According to r2SCAN meta-GGA, gold at the Σ5 (210)[001] symmetric tilt grain boundary in fcc copper (most stable site, solute coverage of 1 atom per 0.86 nm²) has a closest Au-Cu separation at the solute atom of 2.66 Å, a net atomic charge of the Au solute (Bader) of -0.52 e and an atomic volume of the Au solute (Voronoi) of 14.2 Å^3.